* Zn2Ti3N in P4132: PET-MAD-S 1.6 (machine-learned potential) (remark: without LO-TO splitting) highest phonon wavenumber at q = 0 (without LO–TO splitting) 539 cm^-1
* AlIn2Te4 in I-42m: r²SCAN (remark: doubtful: it relaxed to a cell whose proportions differ from the given one's by over 8%; without LO-TO splitting) highest phonon wavenumber at q = 0 (without LO–TO splitting) 319 cm^-1
* NiSbTe in P213: GGA-PBEsol (remark: without LO-TO splitting) highest phonon wavenumber at q = 0 (without LO–TO splitting) 210 cm^-1
* InAl4As3Sb2 in Imm2: GGA-PBEsol (remark: without LO-TO splitting) highest phonon wavenumber at q = 0 (without LO–TO splitting) 353 cm^-1
* Pt3AuZn2 in P4/mmm: GGA-PBEsol (remark: without LO-TO splitting) highest phonon wavenumber at q = 0 (without LO–TO splitting) 222 cm^-1
* Cu2Ca2Si in C2/c: PET-OMat-S (machine-learned potential) (remark: without LO-TO splitting) highest phonon wavenumber at q = 0 (without LO–TO splitting) 276 cm^-1
* SnSrF6 in Fm-3m: SevenNet-l3i5 (machine-learned potential) (remark: without LO-TO splitting) highest phonon wavenumber at q = 0 (without LO–TO splitting) 567 cm^-1
* Ca2SCl2 in R-3m: rev-vdW-DF2 (remark: without LO-TO splitting) highest phonon wavenumber at q = 0 (without LO–TO splitting) 291 cm^-1
* Cu5Ru in C2/m: PET-OMAD-S (machine-learned potential) (remark: without LO-TO splitting) highest phonon wavenumber at q = 0 (without LO–TO splitting) 259 cm^-1
* Rb2MgCl2Br2 in I4/mmm: PET-MAD-S 1.6 (machine-learned potential) (remark: without LO-TO splitting) highest phonon wavenumber at q = 0 (without LO–TO splitting) 252 cm^-1
* double perovskite TaAlCa2O6: GGA-PBEsol (remark: without LO-TO splitting) highest phonon wavenumber at q = 0 (without LO–TO splitting) 831 cm^-1
* Sn2MnY6 in P-62m: MACE-MPA-0 (machine-learned potential) (remark: without LO-TO splitting) highest phonon wavenumber at q = 0 (without LO–TO splitting) 157 cm^-1
* MnCoGe in P-62m: GGA-PBEsol (remark: without LO-TO splitting) highest phonon wavenumber at q = 0 (without LO–TO splitting) 337 cm^-1
* CuCo in P4/nmm: MACE-MPA-0 (machine-learned potential) (remark: without LO-TO splitting) highest phonon wavenumber at q = 0 (without LO–TO splitting) 231 cm^-1
* ZnHg4Se2Te3 in R3m: PET-MAD-S 1.6 (machine-learned potential) (remark: without LO-TO splitting) highest phonon wavenumber at q = 0 (without LO–TO splitting) 185 cm^-1
* ZnCd2SeTe2 in Cmc21: GGA-PBEsol (remark: without LO-TO splitting) highest phonon wavenumber at q = 0 (without LO–TO splitting) 208 cm^-1